Computed values

Cu2NiSn (Amm2)
functional: DFT-PBE
mean density of states in a window of roughly ±0.2 eV centred on EF: 0.433 states/eV per atom

SrIn₂ (P6/mmm)
functional: DFT-r2SCAN
mean density of states in a window of roughly ±0.2 eV centred on EF: 0.491 states/eV per atom
modulus of rigidity (Hill average): 17.99 GPa
Hill-averaged Young's modulus: 44.30 GPa
elastic stiffness coefficient c11: 89.81 GPa
elastic stiffness coefficient c12: 22.39 GPa
elastic stiffness coefficient c13: 26.81 GPa

RuCoSi4 (R-3m)
functional: DFT-PBE
mean density of states in a window of roughly ±0.2 eV centred on EF: 0.330 states/eV per atom

CuGaTe₂ (R3m)
functional: DFT-PBEsol
mean density of states in a window of roughly ±0.2 eV centred on EF: 0.181 states/eV per atom
Fermi velocity averaged over the Fermi surface: 4.301 10⁵ m/s
modulus of rigidity (Hill average): 19.88 GPa
Hill-averaged Young's modulus: 53.17 GPa
total-energy difference E − E_I4̄2d: 50.13 meV atom⁻¹
Poisson's ratio from the Hill-averaged bulk and shear moduli: 0.337
observed: CuGaTe2 (chalcopyrite, I-42d): Young's modulus 60.4 GPa (ultrasound)

cubic ScN, at p = 15 GPa
functional: DFT-PBEsol
mean density of states in a window of roughly ±0.2 eV centred on EF: 0.037 states/eV per atom

PdNiGe₂ (Pmc2₁), (001) in-plane biaxial strain of -4.5%
functional: WC
mean density of states in a window of roughly ±0.2 eV centred on EF: 0.283 states/eV per atom

CuCd₄As₃ (P6̄m2)
functional: revPBE
mean density of states in a window of roughly ±0.2 eV centred on EF: 0.333 states/eV per atom

Li₂PbNBi (P4mm)
functional: vdW-DF-cx
mean density of states in a window of roughly ±0.2 eV centred on EF: 0.119 states/eV per atom

BiAlPAs (P3m1), constrained to the InAlPAs lattice
functional: DFT (LDA)
mean density of states in a window of roughly ±0.2 eV centred on EF: 0.293 states/eV per atom
Fermi velocity averaged over the Fermi surface: 5.155 10⁵ m/s

WMo₂ (P3̄m1), (0001) in-plane biaxial strain of +3.6%
functional: AM05
mean density of states in a window of roughly ±0.2 eV centred on EF: 0.594 states/eV per atom
Fermi velocity averaged over the Fermi surface: 6.832 10⁵ m/s
strain-induced change in total energy: 57.39 meV atom⁻¹
average in-plane stress (tensile positive): 15.98 GPa

AlRu (Pm3̄m), constrained to the ZrRu lattice
functional: DFT-PBE
mean density of states in a window of roughly ±0.2 eV centred on EF: 1.157 states/eV per atom
Fermi velocity averaged over the Fermi surface: 4.051 10⁵ m/s

ZrTa3Si4 (Pm)
functional: DFT-PBE
mean density of states in a window of roughly ±0.2 eV centred on EF: 0.490 states/eV per atom